Calculated properties

CaHfO$_6$PbTi (space group No. 6), under 6 GPa by PET-OMat-S (machine-learned potential) -> mean atomic volume 12.8 Å³ per atom